With r2SCAN+rVV10, we obtain for a freestanding (011)-oriented Hf₀.₅Zr₀.₅O₂ thin film 8 cation layers thick, cut from the ferroelectric orthorhombic Pca2_1 phase (alternating hafnium and zirconium planes, polar along c, oxygen atoms added in peroxide form, 3 for every 37 Å² of each face) (remark: not checked against measurements) a mean bond length in cation layer 7 (counted from the polarization's positive face) of 2.128 Å and a mean bond length in cation layer 8 (counted from the polarization's positive face) of 2.155 Å.